Simulation summary

Ir6Cd3Al2Ga (Cmmm, No. 65) by HSE06 hybrid DFT → DOS within ~0.4 eV of E_F 0.232 states/eV per atom, maximum zone-centre vibrational frequency of the computational cell 351.2 1/cm
CaGaH5 (F-43m, No. 216) by Hartree-Fock → volume 11.7 Å3/atom
LiSr2CuAs2 (P-6m2, No. 187) by PET-MAD-S 1.6 (machine-learned potential) → elastic stiffness coefficient c44 36.95 GPa, Poisson's ratio (Voigt–Reuss–Hill average) 0.185, longitudinal acoustic velocity (polycrystalline average) 4.659 km/s, polycrystalline transverse sound velocity 2.896 km/s, Debye temperature Θ_D from the average sound velocity 334.6 K
ordered In0.2Ga0.8P0.4Sb0.6 (R3m, No. 160) by PET-MAD-S 1.6 (machine-learned potential) (remark: without LO-TO splitting) → maximum zone-center phonon frequency (no LO-TO splitting) 356 1/cm
ordered YAl0.5Ga0.5O2S (I4mm, No. 107) by r2SCAN meta-GGA → volume 15.0 Å3/atom
Pb6MgSe7 (I4/mmm, No. 139) by r2SCAN meta-GGA → formation energy from the elements -0.76 eV atom⁻¹
LaSbS2F2 (Pmn2_1, No. 31) by DFT (PBEsol) (remark: without LO-TO splitting) → maximum zone-center phonon frequency (no LO-TO splitting) 361 1/cm
RbSc2Cl7 (Cmmm, No. 65) by DFT (PBEsol) → wavenumber of the lowest-lying optical phonon at the Brillouin zone centre (negative if imaginary) 42.61 1/cm, average ε_∞ 3.792, orientationally averaged refractive index in the long-wavelength limit 1.947
Ba3MgO4 (Cmmm, No. 65) by rigid-ion Morse (force field) → volume 18.1 Å3/atom
K2Ca2BiAs (P4mm, No. 99), +0.75% (001) biaxial strain by DFT (PBEsol) → wavenumber of the lowest-lying optical phonon at the Brillouin zone centre (negative if imaginary) 41.92 1/cm
ordered In0.5Al0.5N (Cm, No. 8) by HSE06 hybrid DFT → theoretical lowest direct band-gap energy E_dir 2.337 eV; vs experiment: In0.5Al0.5N (alloy, wurtzite, P63mc): optical gap 2.56 eV (film, sputtered on sapphire, degenerate n-type 10^20-10^21 cm-3, Burstein-Moss shifted)
Li3N (lithium nitride) (Pm-3m, No. 221), +1% uniaxial deformation along [001] by r2SCAN meta-GGA → elastic strain energy 0.056 meV/atom, stress along the uniaxial loading direction (positive for tension) 0.984 GPa